| Compound | Symmetry | Functional | Alloy formation enthalpy from the Pm-3m parent compounds CsBr and CsI [meV per atom] |
|---|---|---|---|
| ordered CsI<sub>0.25</sub>Br<sub>0.75</sub> | Im-3m | MS2 | 13.98 |